{"compound": "MgMnF₄", "space_group": "Cmmm, orthorhombic", "method": "r2SCAN+U", "average Bader volume of Mg [Å³]": 4.6, "average Bader volume of Mn [Å³]": 9.8, "average Bader volume of F [Å³]": 14.4}
{"compound": "α-BaZn₂As₂", "method": "DFT-r2SCAN", "average Bader volume of Ba [Å³]": 26.5, "average Bader volume of Zn [Å³]": 15.6, "average Bader volume of As [Å³]": 29.0}
{"compound": "LaGaGe₂", "space_group": "P4/mmm, tetragonal", "method": "DFT-r2SCAN", "average Bader volume of La [Å³]": 20.9, "average Bader volume of Ga [Å³]": 20.3, "average Bader volume of Ge [Å³]": 23.3}
{"compound": "CuHg2F8", "space_group": "C2/m", "method": "DFT-r2SCAN", "average Bader volume of Cu [Å³]": 6.7, "average Bader volume of Hg [Å³]": 15.8, "average Bader volume of F [Å³]": 13.0}
{"compound": "Sc₆CSb₂", "space_group": "Fm-3m, cubic", "method": "DFT-r2SCAN", "average Bader volume of Sc [Å³]": 14.4, "average Bader volume of C [Å³]": 17.4, "average Bader volume of Sb [Å³]": 39.8}
{"compound": "Ba₂Au₃Ga₅", "space_group": "Ibam, orthorhombic", "method": "DFT-r2SCAN", "average Bader volume of Ba [Å³]": 25.5, "average Bader volume of Au [Å³]": 27.1, "average Bader volume of Ga [Å³]": 18.8}
{"compound": "Cs₂TlIrCl₆", "space_group": "Fm-3m, cubic", "method": "r2SCAN+rVV10", "average Bader volume of Cs [Å³]": 38.8, "average Bader volume of Tl [Å³]": 26.9, "average Bader volume of Ir [Å³]": 14.9, "average Bader volume of Cl [Å³]": 29.8}
{"compound": "YPu₄O₁₀", "space_group": "I4/m, tetragonal", "method": "r2SCAN+U", "average Bader volume of Y [Å³]": 11.9, "average Bader volume of Pu [Å³]": 14.9, "average Bader volume of O [Å³]": 12.2}
{"compound": "Ca2AgGa12", "space_group": "P4/nbm", "method": "DFT-r2SCAN", "average Bader volume of Ca [Å³]": 14.8, "average Bader volume of Ag [Å³]": 19.8, "average Bader volume of Ga [Å³]": 20.5}
{"compound": "CaMgIn", "space_group": "P-62m, hexagonal", "method": "DFT-r2SCAN", "average Bader volume of Ca [Å³]": 15.9, "average Bader volume of Mg [Å³]": 11.9, "average Bader volume of In [Å³]": 52.9}
{"compound": "SrPtIn₄", "space_group": "Cmcm, orthorhombic", "method": "DFT-r2SCAN", "average Bader volume of Sr [Å³]": 19.7, "average Bader volume of Pt [Å³]": 26.4, "average Bader volume of In [Å³]": 25.4}
{"compound": "KAlO2", "space_group": "Fd-3m", "method": "DFT-r2SCAN", "average Bader volume of K [Å³]": 21.4, "average Bader volume of Al [Å³]": 3.3, "average Bader volume of O [Å³]": 19.4}
{"compound": "Sc₅Se₅S₂", "space_group": "C2/m, monoclinic", "method": "DFT-r2SCAN", "average Bader volume of Sc [Å³]": 10.9, "average Bader volume of Se [Å³]": 29.4, "average Bader volume of S [Å³]": 27.3}
{"compound": "TiNbS₄", "space_group": "P2/m, monoclinic", "method": "r2SCAN+rVV10", "average Bader volume of Ti [Å³]": 8.8, "average Bader volume of Nb [Å³]": 11.9, "average Bader volume of S [Å³]": 24.6}
{"compound": "Pd₆CuZn₂", "space_group": "P4₂/mnm, tetragonal", "method": "DFT-r2SCAN", "average Bader volume of Pd [Å³]": 15.8, "average Bader volume of Cu [Å³]": 10.8, "average Bader volume of Zn [Å³]": 10.9}
{"compound": "ScZn₁₁", "space_group": "I4₁/amd, tetragonal", "method": "DFT-r2SCAN", "average Bader volume of Sc [Å³]": 13.6, "average Bader volume of Zn [Å³]": 15.0}